DFT results

compound, space group, case, method, remark, defect formation energy [eV]
Sb10Se3, R-3m, "neutral Sb vacancy (site 3 of 5), Sb-rich limit, 52-atom supercell", r2SCAN+D3(BJ), -, 2.0
double perovskite Sr2GdRuO6, -, "neutral Ru vacancy, 40-atom cell, μ_i = μ_i(pure element)", r2SCAN, not the ground state; doubtful: it includes the strain energy of another functional's geometry, 10.2
TaNb2VN4, P-6m2, "neutral Nb-on-vanadium antisite defect, 32-atom cell, μ_i = μ_i(pure element)", PBEsol, -, -0.2
Bi2InO4F, C2/m, "neutral O self-interstitial, 24-atom cell, μ_i = μ_i(pure element)", LDA, doubtful: it includes the strain energy of another functional's geometry, 1.2
Al7P5As2, R3m, "neutral Al vacancy (site 5 of 7), 56-atom cell, μ_i = μ_i(pure element)", HSE06, doubtful: it includes the strain energy of another functional's geometry, 5.7
Ta4WCr, P4/mmm, "neutral W-on-Cr antisite, 24-atom cell, from the pure elements", r2SCAN+rVV10, -, -0.4
HfPt2O6, P-31m, "neutral O vacancy, 27-atom cell, from the pure elements", r2SCAN+D3(BJ), -, 2.9
ZrS2, C2/m, "neutral Zr vacancy (site 1 of 2), S-rich limit, 36-atom supercell", r2SCAN-L, doubtful: it includes the strain energy of another functional's geometry, 3.1
H4MnO2Cl2, C2/m, "neutral Cu interstitial, 36-atom cell, μ_i = μ_i(pure element)", r2SCAN, not the ground state, 3.4
PtAg15, P-6m2, "neutral C interstitial, 32-atom cell, Pt-rich", SG4, doubtful: it includes the strain energy of another functional's geometry, 3.1
VW2GeSi5, I4mm, "neutral Ge-on-Si antisite defect (site 3 of 5), 36-atom cell, μ_i = μ_i(pure element)", MACE-MPA-0 (machine-learned potential), -, 0.8
In4GaTe3Se2, Cm, "neutral Te vacancy (site 2 of 3), 30-atom cell, μ_i = μ_i(pure element)", PBEsol, -, 1.2
MoPt2Si3, Pmc2_1, "neutral Pt-on-Si antisite defect (next to 2 Mo, 4 Pt and 2 Si), 24-atom cell, μ_i = μ_i(pure element)", WC, doubtful: it includes the strain energy of another functional's geometry, 2.2
Sr2CaAg2Al7, C2/m, "neutral Sr self-interstitial, 36-atom cell, μ_i = μ_i(pure element)", r2SCAN+D4, doubtful: it includes the strain energy of another functional's geometry, 2.8
Zr2Rh3Si, R-3m, "neutral N interstitial, 24-atom cell, from the pure elements", PBEsol, -, 0.0
Ti12NiAl3, P4/mmm, "neutral Ti vacancy (site 4 of 5), 32-atom cell, μ_i = μ_i(pure element)", PET-OMAD-S (machine-learned potential), -, 1.3
Ni5InP, P4/mmm, "neutral Ni vacancy (12-fold site), 28-atom cell, from the pure elements", PBEsol, -, 0.7
Nb3AlC2N2, P3m1, "neutral C vacancy (site 1 of 2), 32-atom cell, μ_i = μ_i(pure element)", r2SCAN, -, 0.8
Ru, R-3m, "neutral Ru vacancy (site 1 of 2), 36-atom cell, from the pure elements", r2SCAN+D3(BJ)-ATM+SOC, doubtful: it includes the strain energy of another functional's geometry, 2.6
ScHf2ZrN4, P2/m, "neutral Hf-on-Sc antisite defect, 32-atom cell, μ_i = μ_i(pure element)", PET-OMat-S (machine-learned potential), -, 0.6
WMo7, R-3m, "neutral Mo vacancy (site 2 of 3), Mo-rich limit, 32-atom supercell", r2SCAN+SOC, doubtful: it includes the strain energy of another functional's geometry, 3.1
CsNaHgTe2, I-4m2, "neutral Hg vacancy, 45-atom cell, μ_i = μ_i(pure element)", HSE06, doubtful: it includes the strain energy of another functional's geometry, 2.4
Sn2Ge4SeTe5, P1, "neutral Te vacancy (site 5 of 5), 24-atom cell, μ_i = μ_i(pure element)", PBEsol, -, 1.5
SnZnO2, P-1, "neutral Sn self-interstitial, 32-atom cell, μ_i = μ_i(pure element)", r2SCAN+rVV10, -, 1.9
NbMo3C2N2, P-6m2, "neutral N vacancy, 32-atom cell, μ_i = μ_i(pure element)", r2SCAN, -, 3.2
Hf2AsP, R3m, "neutral As vacancy, 52-atom cell, from the pure elements", HSE06, doubtful: it includes the strain energy of another functional's geometry, 4.1
La3MnGaS7, P63, "neutral O interstitial, 24-atom cell, from the pure elements", PBEsol, not the ground state, -0.7
MgHgSe2, P1, "neutral Hg vacancy (site 1 of 2), 32-atom cell, μ_i = μ_i(pure element)", r2SCAN+SOC, doubtful: it includes the strain energy of another functional's geometry, 1.8
Mo2VSe2Te4, P3m1, "neutral Se-on-Te antisite defect (site 1 of 4), 36-atom cell, μ_i = μ_i(pure element)", rVV10, -, -0.6
NiAu2Zn, P4/mmm, "neutral N interstitial, 32-atom cell, μ_i = μ_i(pure element)", HSE06, doubtful: it includes the strain energy of another functional's geometry, 2.5
Hf2TaNbC4, R-3m, "neutral Hf vacancy, 32-atom cell, from the pure elements", r2SCAN+D3(BJ)-ATM+SOC, doubtful: it includes the strain energy of another functional's geometry, 6.7
ZrTiPd14, P4/mmm, "neutral Pd vacancy (site 3 of 5), 32-atom cell, μ_i = μ_i(pure element)", PBEsol, -, 1.9